DFT results

When the reaction N2H4* → 2 NH2* on Ru(0001) precovered with 1.9 chd per nm² (1.59 nm² cell, chd: 1,3-cyclohexadiene) is calculated with harmonic transition-state theory on optB88-vdW//rev-vdW-DF2 (remark: the same calculation in rev-vdW-DF2 missed its lab check on clean surfaces' barriers), the decadic logarithm of the forward rate coefficient in s⁻¹ at 200 °C is 11.5, the decadic logarithm of the forward rate coefficient in s⁻¹ at 300 °C is 11.8, the decadic logarithm of the forward rate coefficient in s⁻¹ at 400 °C is 12.0 and the log10(k_rev/s⁻¹) at 300 °C, per site at unit coverages is -6.2.
When Hf(NH3)Br4(ad) → Hf(HBr)(NH2)Br3(ad) on HfN(100) (Hf/N-terminated) is calculated with rev-vdW-DF2 (remark: this method puts whole depositions too far uphill), the reaction energy relative to isolated adsorbed species, without coadsorbate interactions is 1.51 eV.
We ran optB86b-vdW on r2SCAN geometries on Y migration by the vacancy mechanism in MoN [Pnma] (on Mo's site, paired with a vacancy of Mo, axes b < c < a, rich limits set by the pure elements or spontaneous vacancies, ignoring other compounds) (remark: the same calculation in r2SCAN missed its lab check; the perfect host can distort, which makes this less sure; a structure wasn't relaxed in its final electronic state; diffusion in real samples may be far faster) and found that its activation energy of diffusion with equilibrium vacancies, Mo-rich is 3.72 eV and its activation energy of diffusion with equilibrium vacancies, N-rich is 2.65 eV.
When Al on Si's site next to Se on Si's site in diamond cubic Si [Fd-3m] (net spin 0 μB at charge +1 and 1 μB at charge 0) is calculated with r2SCAN meta-GGA (remark: such values missed their lab check), the lattice relaxation energy in charge state +1, starting from the relaxed structure of charge state 0 is 0.04 eV, the Huang-Rhys parameter for charge state +1, from the relaxed geometry of charge state 0 is 1.8, the effective phonon energy ħΩ in charge state +1, along the +1/0 configuration coordinate is 23 meV, the lattice relaxation energy in charge state 0, starting from the relaxed structure of charge state +1 is 0.04 eV, the Huang-Rhys parameter for charge state 0, from the relaxed geometry of charge state +1 is 1.7 and the effective phonon energy ħΩ in charge state 0, along the +1/0 configuration coordinate is 21 meV.
We ran r2SCAN meta-GGA on an O atom (bonded to 2 In and 1 Ga; 2.63 Å from the defect) at interstitial H (charge +1; as a hydroxyl; nearest metals Zn at 2.5 Å, Zn at 2.6 Å, In at 2.8 Å, In at 2.8 Å and In at 3.2 Å) in amorphous multicomponent oxide with In, Ga and Zn cations in a mole ratio of 2:1:2 (remark: not checked against measurements; a learned potential made the glass; includes a lasting rearrangement of the glass; without the cell's charged background, about 0.2 eV higher per unit of positive charge; with the core hole its sign may differ) and found that its initial-state contribution to the O 1s binding energy shift from the average over O atoms in the defect-free film is 0.10 eV and its initial-state ΔBE(O 1s) vs. the same atom without the defect is 0.03 eV.
When a regular Si–O bond near the SiO2/Si0.5Ge0.5(001) interface, with the Si0.5Ge0.5 strained to Si (0.8 Å into the amorphous SiO2 from interface 1, total charge 0, reaction: among the atoms of Si-O + H2O, a step that breaks O-H and forms Si-O, Si-O and O-H) is calculated with HISS (remark: one path at one site in one model; a more direct path may be much lower; not checked against measurements), the apparent activation energy relative to the separated neutral site and gas-phase H2O is 2.20 eV.
We ran DFT (PBEsol) on tetragonal (P42/nmc) HfO2 with Ba on 6.25% of the cation sites and compensating vacancies on 3.12% of the O sites (clamped to the polar phase's (001) plane at -2% biaxial strain, in its own lowest orientation, one quasi-random Hf30Ba2O62 cell) (remark: not checked against measurements; the tetragonal cell is distorted, and is tetragonal only on average) and found that its short lattice constant of the pseudocubic cell is 4.916 Å, its length of the middle pseudocubic axis is 5.168 Å and its length of the longest pseudocubic cell edge is 5.233 Å.
When the AbC BcA stacking configuration of the parallel MgCl2-on-ZrS2 bilayer (stacking listed bottom to top, anions in uppercase, layers strained to a common in-plane lattice constant) is calculated with rev-vdW-DF2 (remark: not checked against measurements), the VBM energy with the top-side vacuum level set to zero is -6.511 eV and the conduction band minimum relative to the top vacuum level is -5.433 eV.